First-principles data

PBE+D3(BJ) predicts that FeZnAsCl [Cm] (on the lattice of MnZnAsCl) (remark: doubtful) has a density of electronic states g(E) within roughly 0.4 eV on either side of the Fermi level of 0.730 states/eV per atom.
r2SCAN meta-GGA predicts that Ti6C5N [P-3m1] (fixed Zr6C5N cell) has a density of electronic states g(E) within roughly 0.4 eV on either side of the Fermi level of 0.225 states/eV per atom.
DFT (PBEsol) gives NbCo6Ge3Si3 [P6mm] ([0001], [1-100] shear strain component = +3%) a density of electronic states g(E) within roughly 0.4 eV on either side of the Fermi level of 0.680 states/eV per atom, an E_strained − E_unstrained of 3.769 meV/atom and a shear stress of 3.331 GPa.
DFT (PBEsol) gives AgCu3As4S4 [Pm] (-2% biaxial strain parallel to (001)) a density of electronic states g(E) within roughly 0.4 eV on either side of the Fermi level of 0.100 states/eV per atom, an E_strained − E_unstrained of 6.354 meV/atom and a mean biaxial stress (tension positive) of -2.526 GPa.
r2SCAN meta-GGA gives NbMoS4 [Pmma] (under 2 GPa) (remark: doubtful) a density of electronic states g(E) within roughly 0.4 eV on either side of the Fermi level of 0.431 states/eV per atom.
DFT (PBEsol) gives Eu3Pt4In4 [I-43m] a density of electronic states g(E) within roughly 0.4 eV on either side of the Fermi level of 1.273 states/eV per atom, a spin polarisation of the electronic states near the Fermi level of 68.76 % and a largest local spin magnetic moment μ_spin of 6.589 μ_B.
WC predicts that Hf3NbO8 [Amm2] (-3% uniaxial strain parallel to [010]) (remark: doubtful: the average over energy may be far from the value at the Fermi level itself, and can even change the other way) has a density of electronic states g(E) within roughly 0.4 eV on either side of the Fermi level of 0.311 states/eV per atom.
optB88-vdW predicts that W2MoZrS8 [P-6m2] has a density of electronic states g(E) within roughly 0.4 eV on either side of the Fermi level of 0.150 states/eV per atom.
DFT (PBE) gives IrCo2NiSi8 [R3m] a density of electronic states g(E) within roughly 0.4 eV on either side of the Fermi level of 0.279 states/eV per atom.
optB88-vdW predicts that Sc5Ge3 [P63/mcm] has a density of electronic states g(E) within roughly 0.4 eV on either side of the Fermi level of 0.674 states/eV per atom.
r2SCAN meta-GGA predicts that CrMo2N3 [P-3m1] (fixed WMo2N3 cell) (remark: doubtful) has a density of electronic states g(E) within roughly 0.4 eV on either side of the Fermi level of 0.668 states/eV per atom.
PBE+D3(BJ) predicts that Pt4SSe4Te3 [Cm] ((001) plane strained biaxially by +3.6%, remaining dimensions unchanged) (remark: doubtful) has a density of electronic states g(E) within roughly 0.4 eV on either side of the Fermi level of 0.327 states/eV per atom.
DFT (PBEsol) predicts that Ag9InSn2 [P2] has a density of electronic states g(E) within roughly 0.4 eV on either side of the Fermi level of 0.286 states/eV per atom.
DFT (PBEsol) predicts that W3MoGe3Si5 [P4mm] (-1.2% biaxial strain parallel to (001)) has a density of electronic states g(E) within roughly 0.4 eV on either side of the Fermi level of 0.177 states/eV per atom, an E_strained − E_unstrained of 6.197 meV/atom and a mean biaxial stress (tension positive) of -5.947 GPa.
DFT (PBEsol) predicts that HfTi4Nb2N7 [R3m] (fixed HfTi4V2N7 cell) has a density of electronic states g(E) within roughly 0.4 eV on either side of the Fermi level of 0.376 states/eV per atom.
DFT (PBEsol) predicts that Th3Cd5 [Cmcm] (fixed Th3Tl5 cell) has a density of electronic states g(E) within roughly 0.4 eV on either side of the Fermi level of 1.089 states/eV per atom.
PW91 gives W3NbSi8 [C2/m] a density of electronic states g(E) within roughly 0.4 eV on either side of the Fermi level of 0.223 states/eV per atom.
DFT (PBEsol) predicts that TaSTe [F-43m] (fixed ReSTe cell) (remark: doubtful) has a density of electronic states g(E) within roughly 0.4 eV on either side of the Fermi level of 0.641 states/eV per atom.
optB88-vdW gives AuCu5Sn6 [P-3m1] (under 4 GPa) a density of electronic states g(E) within roughly 0.4 eV on either side of the Fermi level of 0.315 states/eV per atom.
DFT (PBEsol) gives PbSi5C5Sn [P3m1] (remark: doubtful) a density of electronic states g(E) within roughly 0.4 eV on either side of the Fermi level of 0.146 states/eV per atom.
DFT-LDA predicts that Cr3SnO8 [C2/m] (+0.75% biaxial strain in the (001) plane) has a density of electronic states g(E) within roughly 0.4 eV on either side of the Fermi level of 0.346 states/eV per atom, a largest local spin magnetic moment μ_spin of 1.969 μ_B, an E_strained − E_unstrained of 0.873 meV/atom and a mean biaxial stress (tension positive) of 2.182 GPa.
DFT (PBEsol) gives pyrite-type PdSb2 (-3% uniaxial strain parallel to [110]) a density of electronic states g(E) within roughly 0.4 eV on either side of the Fermi level of 0.331 states/eV per atom, an E_strained − E_unstrained of 4.404 meV/atom and a stress along the uniaxial loading direction (positive for tension) of -2.078 GPa.
LAK gives In6N5P [P3m1] (-0.8% biaxial strain parallel to (0001)) a density of electronic states g(E) within roughly 0.4 eV on either side of the Fermi level of 0.051 states/eV per atom.
DFT (PBE) gives NbSiC2 [P3m1] (P3m1 order with 38% unlike pairs) a density of electronic states g(E) within roughly 0.4 eV on either side of the Fermi level of 0.399 states/eV per atom.
DFT (PBEsol) gives Hf2Ni3Si4 [Cmce] (+3% biaxial strain in the (001) plane, other dimensions held) a density of electronic states g(E) within roughly 0.4 eV on either side of the Fermi level of 0.424 states/eV per atom, an E_strained − E_unstrained of 29.62 meV/atom and a mean biaxial stress (tension positive) of 11.20 GPa.
r2SCAN meta-GGA gives YPd3N2I2 [Cc] a density of electronic states g(E) within roughly 0.4 eV on either side of the Fermi level of 0.358 states/eV per atom.
DFT (PBEsol) gives ZrTaCu2 [P4mm] (under 2 GPa) a density of electronic states g(E) within roughly 0.4 eV on either side of the Fermi level of 0.874 states/eV per atom.
r2SCAN meta-GGA predicts that WPdSi [Cm] (fixed WGeSi cell) has a density of electronic states g(E) within roughly 0.4 eV on either side of the Fermi level of 0.547 states/eV per atom.
RPBE predicts that LiTi2O4 spinel has a density of electronic states g(E) within roughly 0.4 eV on either side of the Fermi level of 0.342 states/eV per atom.
DFT (PBEsol) gives Ta2NbC3 [P-62c] (on the lattice of Ta2NbN3) a density of electronic states g(E) within roughly 0.4 eV on either side of the Fermi level of 0.569 states/eV per atom.
DFT (PBE) gives NbNiSi [P42/mmc] a density of electronic states g(E) within roughly 0.4 eV on either side of the Fermi level of 0.911 states/eV per atom and a total-energy difference E − E(ordered F-43m) of 283.7 meV/atom.
DFT (PBE) predicts that TiNiSi-type MnNiGe (+2.4% uniaxial strain parallel to [010]) has a density of electronic states g(E) within roughly 0.4 eV on either side of the Fermi level of 0.525 states/eV per atom, a spin polarisation of the electronic states near the Fermi level of -30.62 %, a largest local spin magnetic moment μ_spin of 2.993 μ_B and an E_strained − E_unstrained of 2.145 meV/atom.